{"formula": "Cu substituting for Sc at the Σ11 (113)[1-10] symmetric tilt grain boundary in L12 Al3Sc", "case": "0.9 solute atoms per nm²", "xc": "r²SCAN", "minimum Cu-Al internuclear distance [angstrom]": 2.41, "minimum Cu-Sc internuclear distance [angstrom]": 2.86, "Bader partial charge on the Cu solute [e]": -1.30, "expansion normal to the boundary relative to the clean boundary [angstrom]": -0.07}
{"formula": "Cu at the Σ9 (221)[1-10] symmetric tilt grain boundary in fcc Al", "case": "interstitial, 1.04 solute atoms per nm²", "xc": "r²SCAN", "minimum Cu-Al internuclear distance [angstrom]": 2.37, "expansion normal to the boundary relative to the clean boundary [angstrom]": 0.09}
{"formula": "Cu substituting for Ru at the Σ3 (112)[1-10] symmetric tilt grain boundary in CsCl-type RuAl", "case": "1.15 solute atoms per nm²", "xc": "r²SCAN", "minimum Cu-Al internuclear distance [angstrom]": 2.57, "minimum Cu-Ru internuclear distance [angstrom]": 2.61, "Bader partial charge on the Cu solute [e]": -0.59, "expansion normal to the boundary relative to the clean boundary [angstrom]": -0.01}
{"formula": "Al-site Cu in the Σ5 (310)/[001] symmetric tilt GB of NiAl with the CsCl structure", "case": "1.29 solute atoms/nm²", "xc": "r²SCAN", "minimum Cu-Al internuclear distance [angstrom]": 2.39, "minimum Cu-Ni internuclear distance [angstrom]": 2.46, "expansion normal to the boundary relative to the clean boundary [angstrom]": -0.03}